We ran HSE on Sn4SSeTe2 in Pmm2 and found that its formation energy is -0.30 eV/atom.

We ran TM on Ti5Fe in P4/mmm and found that its formation energy is -0.09 eV/atom.

We ran r2SCAN+D3(BJ) on HgSbO2I in P2_1/m and found that its formation energy is -0.95 eV/atom.

When Ga2Al2P3As in P3m1 is calculated with PET-OMAD-S (machine-learned potential), the formation energy is -0.45 eV/atom.

We ran HSE on Na2YAsO4 in P2/m and found that its formation energy is -1.95 eV/atom.

We ran r2SCAN+SOC on SrCa3Pt4Ga2 in C2 and found that its formation energy is -0.96 eV/atom.

When CrGaS3 in Cmc21 is calculated with rVV10, the formation energy is -0.80 eV/atom.

We ran WC on Hf2NbSb in P4/mmm (remark: doubtful: it includes the strain energy of another functional's geometry) and found that its formation energy is -0.34 eV/atom.

We ran PET-OMAD-S (machine-learned potential) on RbKCd2Sb2 in P-3m1 and found that its formation energy is -0.37 eV/atom.

We ran RPA@r2SCAN on YPt2Zn in I4/mmm and found that its formation energy is -0.91 eV/atom.

We ran HSE on Ag2UO4 in I4/mmm and found that its formation energy is -1.87 eV/atom.

When AuLi4 in I4/mmm is calculated with GGA-PBEsol, the formation energy is -0.25 eV/atom.

When Ag2Al in C2/c is calculated with GGA-PBEsol, the formation energy is -0.11 eV/atom.

We ran r²SCAN on K2SrCd2S4 in C2/m and found that its formation energy is -1.39 eV/atom.

When Pb3GeS4 in Amm2 is calculated with DFT-LDA, the formation energy is -0.52 eV/atom.

When HfTiSnPtSe8 in P2/m is calculated with rVV10, the formation energy is -0.68 eV/atom.